DFT results

Compound; Space group; System; Theory; Remark; Result
Ir₃Pd; Pm-3m; -; DFT-PBEsol; -; "density of states N(E) averaged over approximately EF ± 0.4 eV 1.412 states/eV per atom; GH 159.0 GPa; aggregate Young's modulus Y (VRH) 412.5 GPa; highest Γ-point phonon frequency of the simulation cell 215.7 cm-1; directionally averaged bare plasma frequency 8.384 eV; bulk resistivity × MFP, directional mean 3.673 10⁻¹⁶ Ω m²"
β-BaZn₂P₂; -; -; optB88-vdW; -; density of states N(E) averaged over approximately EF ± 0.4 eV 0.083 states/eV per atom
Ta₃CN₂; Cm; Bi-on-Ta substitution (6-fold site), 1 in 18; DFT (LDA); -; density of states N(E) averaged over approximately EF ± 0.4 eV 0.271 states/eV per atom
CaPd₅; P6/mmm; -; DFT (LDA); -; density of states N(E) averaged over approximately EF ± 0.4 eV 0.812 states/eV per atom
Li3TlTe3; Pm-3m; Cd substituting for Tl, 1 in 4; DFT-PBEsol; doubtful; density of states N(E) averaged over approximately EF ± 0.4 eV 0.393 states/eV per atom
HfMoC; P3m1; Zr-on-Hf substitution, 1 in 9; RPBE; -; density of states N(E) averaged over approximately EF ± 0.4 eV 0.617 states/eV per atom
Fe₂Ni₃Zn; P4/mmm; Pt-on-Ni substitution (site 2 of 4), 8.33% Pt; DFT (r2SCAN); -; "density of states N(E) averaged over approximately EF ± 0.4 eV 0.548 states/eV per atom; spin polarization near the Fermi level -46.46 %; total spin moment per cell 28.46 Bohr magnetons; maximum local spin moment 2.974 Bohr magnetons"
In₂V₂O₃S₃; C2; Cl-on-S substitution (4-fold site), 16.7% Cl; DFT (LDA); -; "density of states N(E) averaged over approximately EF ± 0.4 eV 0.479 states/eV per atom; spin polarization near the Fermi level 64.06 %; total spin moment per cell 7.953 Bohr magnetons; maximum local spin moment 1.913 Bohr magnetons"
Re3MoO12; P4/mmm; -; DFT (r2SCAN); -; density of states N(E) averaged over approximately EF ± 0.4 eV 0.202 states/eV per atom
Nb2CN; P3m1; -; DFT-PBEsol; -; density of states N(E) averaged over approximately EF ± 0.4 eV 0.401 states/eV per atom
TiNbH₄; R-3m; -; WC; -; density of states N(E) averaged over approximately EF ± 0.4 eV 0.387 states/eV per atom
SnGeSe₄; P2/m; -; DFT (LDA); -; density of states N(E) averaged over approximately EF ± 0.4 eV 0.275 states/eV per atom
Zr₃CN; R3c; -; DFT (r2SCAN); -; density of states N(E) averaged over approximately EF ± 0.4 eV 0.586 states/eV per atom
HfZr₂N₃; I4/mmm; neutral N vacancy (next to 1 Hf and 5 Zr), 30-atom cell; rev-vdW-DF2; -; density of states N(E) averaged over approximately EF ± 0.4 eV 0.333 states/eV per atom
orthorhombic PtSi; Pnma; -; DFT-PBEsol; -; density of states N(E) averaged over approximately EF ± 0.4 eV 0.262 states/eV per atom
GeSiCSn; R3m; -; PBE+D3(BJ); -; density of states N(E) averaged over approximately EF ± 0.4 eV 0.056 states/eV per atom
NbWS₃Se; P3m1; neutral antisite S on the W sublattice, 24-atom cell; DFT (LDA); doubtful; density of states N(E) averaged over approximately EF ± 0.4 eV 0.545 states/eV per atom
Mo3ReS8; Pmm2; As substituting for S (site 3 of 4), 6.25% As; GFN1-xTB (tight binding); doubtful: it relaxed to a cell whose proportions differ from the given one's by over 8%; density of states N(E) averaged over approximately EF ± 0.4 eV 0.203 states/eV per atom
1T-TiS2; P-3m1; Ta substituting for Ti, 1 in 9; r2SCAN+D3(BJ); doubtful; density of states N(E) averaged over approximately EF ± 0.4 eV 0.206 states/eV per atom
Ti9WGe6; Amm2; neutral Ge vacancy (site 4 of 4), 32-atom cell; DFT (r2SCAN); -; density of states N(E) averaged over approximately EF ± 0.4 eV 0.742 states/eV per atom
ZrMo₃Te₈; Pm; P-on-Te substitution (site 3 of 8), 1 in 16; r2SCAN+rVV10; -; density of states N(E) averaged over approximately EF ± 0.4 eV 0.502 states/eV per atom
Li₆Ta₂NbO₆; P-31m; -; DFT-PBEsol; -; density of states N(E) averaged over approximately EF ± 0.4 eV 0.174 states/eV per atom
Hg₂PbSn; Cmmm; -; PW91; -; density of states N(E) averaged over approximately EF ± 0.4 eV 0.434 states/eV per atom
CuAl7; P2/m; Sn substituting for Al (site 2 of 5), 1 in 28; r2SCAN+rVV10; -; density of states N(E) averaged over approximately EF ± 0.4 eV 0.368 states/eV per atom